Calculated properties

fluorite-type platinum dialuminide (space group Fm-3m) by HSE -> density of states within about 0.2 eV of the Fermi energy 0.338 states/eV per atom, Fermi velocity averaged over the Fermi surface 11.65 10⁵ m/s
intermetallic Mg4In3 (space group P63/m), (0001) slab, slab thickness = 13.2 Å by LDA (remark: doubtful) -> density of states within about 0.2 eV of the Fermi energy 0.338 states/eV per atom
intermetallic MgHf2Zr (space group P4mm) by HSE -> density of states within about 0.2 eV of the Fermi energy 0.832 states/eV per atom, Fermi velocity averaged over the Fermi surface 3.252 10⁵ m/s
iridium(IV) oxide, (100) film, thickness ~9 Å, S replacing the outermost O atoms by r²SCAN -> density of states within about 0.2 eV of the Fermi energy 0.512 states/eV per atom
intermetallic Zr3Cu4Al2 (space group C2/m) by MGGAC -> density of states within about 0.2 eV of the Fermi energy 0.708 states/eV per atom
intermetallic MnIr2Al4 (space group R-3m), (0001) slab, slab thickness = 20.1 Å by optB88-vdW -> density of states within about 0.2 eV of the Fermi energy 0.425 states/eV per atom, spin polarization near EF -38.51 %, highest spin moment of any atom 2.979 μB
intermetallic Ti2AgAl3 (space group P3m1), (11-20) slab, slab thickness = 7.3 Å by r²SCAN -> density of states within about 0.2 eV of the Fermi energy 0.757 states/eV per atom
Ta3NbC2N2 (space group P-6m2), (11-20) slab, slab thickness = 4.5 Å by r2SCAN+SOC -> density of states within about 0.2 eV of the Fermi energy 0.674 states/eV per atom
lanthanum platinum antimonide (LaPt3Sb) (space group I4mm), (100) slab, slab thickness = 12.5 Å by HSE -> density of states within about 0.2 eV of the Fermi energy 0.395 states/eV per atom
intermetallic Mg4AgIn5 (space group P4/mmm), (110) slab, slab thickness = 9.1 Å by HSE (remark: doubtful) -> density of states within about 0.2 eV of the Fermi energy 0.449 states/eV per atom
intermetallic YZn4Ga2 (space group Cmmm) by r2SCAN-L -> density of states within about 0.2 eV of the Fermi energy 0.295 states/eV per atom
intermetallic NiCu3 (space group R-3m), (11-20) slab, slab thickness = 6.2 Å by GGA-PBEsol -> density of states within about 0.2 eV of the Fermi energy 0.764 states/eV per atom
intermetallic Ag2In, (101) film, approx. thickness: 8 Å, orientation: {610} (parent cubic basis), substitution: Bi for outermost In by r²SCAN -> density of states within about 0.2 eV of the Fermi energy 0.361 states/eV per atom
V3WRu2, (010) film, about 13 Å thick ({110} on the underlying cubic axes) by GGA-PBEsol -> density of states within about 0.2 eV of the Fermi energy 0.855 states/eV per atom
hafnium titanium niobium nitride (Hf2TiNbN4) (space group I-4m2), (100) slab, slab thickness = 8.8 Å by r²SCAN -> density of states within about 0.2 eV of the Fermi energy 0.375 states/eV per atom
Hf6VAs2 (space group P-62m), (10-10) surface, 12.7 Å film by HSE -> density of states within about 0.2 eV of the Fermi energy 0.554 states/eV per atom